First-principles data

a-InGaZnO (In:Ga:Zn = 2:1:2), O atom (neighbours Ga at 1.82 Å (which has 4 O), Zn at 2.01 Å (4 O), In at 2.08 Å (4 O); 2.77 Å from the defect) at an O vacancy (charge +2; the missing O was bonded to 1 Ga and 3 Zn; nearest metals Ga at 2.1 Å, Zn at 2.2 Å, Zn at 2.3 Å, Zn at 2.7 Å and Zn at 3.2 Å) | r2SCAN (remark: such values missed their lab check; a learned potential made the glass; includes a lasting rearrangement of the glass) | quadrupole coupling C_Q of ¹⁷O 5.23 MHz | field-gradient asymmetry η 0.81
amorphous InGaZnO4 (cooled at 270 K/ps), O atom (bonded to 1 In and 2 Ga at 1.85 to 2.15 Å), defect-free, quenched sample 1 | r2SCAN (remark: such values missed their lab check; a learned potential made the glass) | quadrupole coupling C_Q of ¹⁷O 6.42 MHz | field-gradient asymmetry η 0.39
a-InGaZnO (In:Ga:Zn = 1:1:2), O atom (bonded to 2 In and 1 Zn; 3.86 Å from the defect) at an O vacancy holding one H (charge +1; as H on metal; the missing O was bonded to 1 In, 1 Ga and 2 Zn; nearest metals Zn at 1.6 Å, In at 2.0 Å, Ga at 2.5 Å, Zn at 3.1 Å and Zn at 3.3 Å) | HSE06 on r²SCAN geometries (remark: such values missed their lab check; a learned potential made the glass; includes a lasting rearrangement of the glass) | quadrupole coupling C_Q of ¹⁷O 4.51 MHz
amorphous form of In2O3, O atom (bonded to 3 In; 2.81 Å from the defect) at interstitial H (charge -1; as H on metal; nearest metals In at 1.9 Å, In at 2.0 Å, In at 2.8 Å, In at 2.8 Å and In at 3.3 Å) | r2SCAN (remark: such values missed their lab check; a learned potential made the glass; usually not the lowest form at this charge) | quadrupole coupling C_Q of ¹⁷O 3.58 MHz | field-gradient asymmetry η 0.28
amorphous In-Ga-O with In:Ga = 1:5, O atom (bonded to 2 In and 1 Ga; 2.82 Å from the defect) at interstitial H (charge -1; as H on metal; nearest metals Ga at 1.7 Å, In at 2.3 Å, Ga at 2.5 Å, In at 2.8 Å and In at 3.1 Å) | r2SCAN (remark: such values missed their lab check; a learned potential made the glass; usually not the lowest form at this charge) | quadrupole coupling C_Q of ¹⁷O 5.10 MHz | field-gradient asymmetry η 0.56
amorphous In-Ga-Zn oxide (In:Ga:Zn = 2:1:1), O atom (bonded to 3 In and 1 Ga at 1.87 to 2.36 Å), defect-free, quenched sample 7 | LAK on r²SCAN geometries (remark: such values missed their lab check; a learned potential made the glass) | quadrupole coupling C_Q of ¹⁷O 3.59 MHz
a-InGaZnO (In:Ga:Zn = 1:3:2), O atom (of a hydroxyl; neighbours Zn at 1.99 Å (which has 4 O), Ga at 2.10 Å (5 O); H at 0.981 Å; 0.98 Å from the defect) at interstitial H (charge -1; as a hydroxyl; nearest metals Zn at 2.3 Å, Ga at 2.4 Å, Ga at 2.4 Å, In at 2.8 Å and In at 3.2 Å) | r2SCAN (remark: such values missed their lab check; a learned potential made the glass; metals trap two of the electrons, and in HSE06 such forms are almost never as stable as charge +1; includes a lasting rearrangement of the glass) | quadrupole coupling C_Q of ¹⁷O -5.10 MHz | field-gradient asymmetry η 0.75
amorphous In-Ga-Zn oxide (In:Ga:Zn = 2:2:1), O atom (bonded to 4 In; 3.77 Å from the defect) at interstitial H (charge -1; as H on metal; nearest metals In at 1.9 Å, In at 2.0 Å, In at 2.2 Å, Zn at 2.9 Å and Ga at 3.2 Å) | r2SCAN (remark: such values missed their lab check; a learned potential made the glass; usually not the lowest form at this charge) | quadrupole coupling C_Q of ¹⁷O -2.06 MHz | field-gradient asymmetry η 0.64
a-InGaZnO (In:Ga:Zn = 10:1:1), O atom (bonded to 4 In; 3.82 Å from the defect) at an O vacancy holding one H (charge +1; as H on metal; the missing O was bonded to 3 In; nearest metals In at 1.9 Å, In at 2.2 Å, In at 2.8 Å, In at 3.3 Å and In at 3.6 Å) | LAK on r²SCAN geometries (remark: such values missed their lab check; a learned potential made the glass) | quadrupole coupling C_Q of ¹⁷O 4.34 MHz
amorphous Ga-Zn-O with Ga:Zn = 1:1, O atom (bonded to 3 Ga at 1.89 to 2.03 Å), pristine, quenched model 1 | r2SCAN (remark: such values missed their lab check; a learned potential made the glass) | quadrupole coupling C_Q of ¹⁷O 6.10 MHz | field-gradient asymmetry η 0.82
a-InGaZnO (In:Ga:Zn = 4:2:3), O atom (bonded to 3 In; 3.10 Å from the defect) at an O vacancy holding two H (charge 0; as two H on metals; the missing O was bonded to 3 In; nearest metals In at 1.9 Å, In at 2.2 Å, In at 2.3 Å, Zn at 2.9 Å and Zn at 3.2 Å) | LAK on r²SCAN geometries (remark: such values missed their lab check; a learned potential made the glass; the sign means little, as η is near 1) | quadrupole coupling C_Q of ¹⁷O 3.34 MHz
a-InGaZnO (In:Ga:Zn = 5:1:3), O atom (bonded to 3 In; 2.91 Å from the defect) at an O vacancy holding one H (charge +1; as H on metal; the missing O was bonded to 2 In, 1 Ga and 1 Zn; nearest metals In at 2.0 Å, In at 2.2 Å, Zn at 2.5 Å, Ga at 2.8 Å and Zn at 3.6 Å) | r2SCAN (remark: such values missed their lab check; a learned potential made the glass; the structure isn't a minimum in HSE06) | quadrupole coupling C_Q of ¹⁷O 4.96 MHz | field-gradient asymmetry η 0.41
a-InGaZnO (In:Ga:Zn = 3:1:2), O atom (bonded to 1 In and 3 Zn; 3.10 Å from the defect) at an O vacancy (charge +2; the missing O was bonded to 1 In, 1 Ga and 2 Zn; nearest metals Ga at 1.9 Å, In at 2.4 Å, Zn at 2.4 Å, Zn at 2.9 Å and Zn at 3.0 Å) | LAK on r²SCAN geometries (remark: such values missed their lab check; a learned potential made the glass; includes a lasting rearrangement of the glass) | quadrupole coupling C_Q of ¹⁷O -3.34 MHz
amorphous In-Ga-Zn oxide (In:Ga:Zn = 3:1:1), O atom (bonded to 3 In and 1 Ga at 1.84 to 2.35 Å), defect-free, quenched sample 2 | r²SCAN with semicore states (remark: such values missed their lab check; a learned potential made the glass; the sign means little, as η is near 1) | quadrupole coupling C_Q of ¹⁷O 1.67 MHz
amorphous In-Ga-Zn oxide (In:Ga:Zn = 1:3:6), O atom (bonded to 1 In, 1 Ga and 2 Zn at 1.97 to 2.27 Å), defect-free, quenched sample 3 | r²SCAN with semicore states (remark: such values missed their lab check; a learned potential made the glass) | quadrupole coupling C_Q of ¹⁷O 1.93 MHz
a-InGaZnO (In:Ga:Zn = 4:1:1), O atom (bonded to 3 In and 1 Ga; 2.51 Å from the defect) at interstitial H (charge -1; as H on metal; nearest metals In at 1.8 Å, In at 2.1 Å, Zn at 2.2 Å, Zn at 2.8 Å and Ga at 3.0 Å) | r2SCAN (remark: such values missed their lab check; a learned potential made the glass; the structure isn't a minimum in HSE06; usually not the lowest form at this charge) | quadrupole coupling C_Q of ¹⁷O 2.47 MHz | field-gradient asymmetry η 0.37
amorphous In-Ga-O with In:Ga = 3:1, O atom (bonded to 2 In and 1 Ga; to 2 In and 2 Ga without the defect; 2.48 Å from the defect) at an O vacancy holding one H (charge -1; as H on metal; the missing O was bonded to 2 In and 1 Ga; nearest metals In at 2.0 Å, In at 2.0 Å, In at 3.4 Å, In at 3.4 Å and In at 3.5 Å) | HSE06 on r²SCAN geometries (remark: such values missed their lab check; a learned potential made the glass; metals trap two of the electrons, and in HSE06 such forms are almost never as stable as charge +1) | quadrupole coupling C_Q of ¹⁷O 4.57 MHz